Computed values

At the r2SCAN level, Mo1 Os1 Si1 in Pnma, no. 62 shows a shear modulus of 120 GPa and a Young's modulus of 313 GPa.
According to r2SCAN, Gd2 Ni1 Si3 in C222₁, no. 20 has a shear modulus of 74 GPa and a Young's modulus of 182 GPa.
According to PBE, Cr1 N3 Sm2 in Immm, no. 71 has a shear modulus of 108 GPa and a Young's modulus of 265 GPa.
At the r2SCAN level, Al4 Eu1 Re2 in I4/mmm, no. 139 shows a shear modulus of 90 GPa and a Young's modulus of 226 GPa.
According to r2SCAN, La8 Se7 in Fm-3m, no. 225 has a shear modulus of 31 GPa and a Young's modulus of 81 GPa.
According to r²SCAN+rVV10, Bi2 Cs2 Mg1 Sr1 in P2₁/m, no. 11 has a shear modulus of 8 GPa and a Young's modulus of 21 GPa.
At the r²SCAN+rVV10 level, Cl1 F7 Sn2 in P4mm, no. 99 shows a shear modulus of 28 GPa and a Young's modulus of 67 GPa.
According to r2SCAN, Ca2EuCoO5 in P4mm has a shear modulus of 82 GPa and a Young's modulus of 209 GPa.